Computed values

[HSE06@PBE] Hf2SSe3, sheet: E_vac − E_CBM = 4.7 eV